We ran PET-MAD-S 1.6+D3(BJ) (machine-learned potential) on Ag₂CdGeTe₄ [I4̄2m] and found that its frequency of the lowest Γ-point optical mode (negative values denote imaginary frequencies) is 30.03 cm⁻¹.

When CsSrInCl6 [P312] is calculated with DFT (r2SCAN), the frequency of the lowest Γ-point optical mode (negative values denote imaginary frequencies) is 17.67 cm⁻¹, the relative permittivity εr (electronic contribution, averaged over directions) is 2.381, the polarization-averaged long-wavelength refractive index is 1.543 and the double refraction (ne − no) is -0.055.

When 1T-NbSe₂ (+5.4% shear strain between [11-20] and [0001]) is calculated with GFN1-xTB (tight binding), the frequency of the lowest Γ-point optical mode (negative values denote imaginary frequencies) is 105.6 cm⁻¹.

We ran hybrid DFT (HSE06) on L21 TiCu₂Al and found that its frequency of the lowest Γ-point optical mode (negative values denote imaginary frequencies) is 146.4 cm⁻¹.

When Na4AgI5 [Immm] is calculated with DFT-PBEsol, the frequency of the lowest Γ-point optical mode (negative values denote imaginary frequencies) is -25.73 cm⁻¹, the relative permittivity εr (electronic contribution, averaged over directions) is 4.128 and the polarization-averaged long-wavelength refractive index is 2.032.

When AgCuCdGeSe₄ [I4̄] is calculated with DFT (r2SCAN), the frequency of the lowest Γ-point optical mode (negative values denote imaginary frequencies) is 34.12 cm⁻¹.

We ran DFT-PBEsol on Cd2HgO3 [R-3m] and found that its frequency of the lowest Γ-point optical mode (negative values denote imaginary frequencies) is 65.12 cm⁻¹.

When Ge2SSe [I41/amd] (at 2 GPa) is calculated with hybrid DFT (HSE06), the frequency of the lowest Γ-point optical mode (negative values denote imaginary frequencies) is -128.9 cm⁻¹.

When the vanadium boride VB₂ [R3̄m] is calculated with SevenNet-0 (machine-learned potential), the frequency of the lowest Γ-point optical mode (negative values denote imaginary frequencies) is 176.1 cm⁻¹.

We ran HSEsol on ordered Hf₀.₅Zr₁.₅In [P3̄m1] and found that its frequency of the lowest Γ-point optical mode (negative values denote imaginary frequencies) is 74.45 cm⁻¹.

When NaBrCl₂ [R3̄m] is calculated with PET-MAD-S 1.6 (machine-learned potential) (remark: doubtful: it relaxed to a cell whose proportions differ from the given one's by over 8%), the frequency of the lowest Γ-point optical mode (negative values denote imaginary frequencies) is -80.79 cm⁻¹.

We ran DFT-PBEsol on intermetallic LaIrRh [Imma] and found that its frequency of the lowest Γ-point optical mode (negative values denote imaginary frequencies) is 50.48 cm⁻¹, its electron-phonon coupling parameter is 0.287 and its mean free path le of conduction electrons at room temperature is 6.431 nm.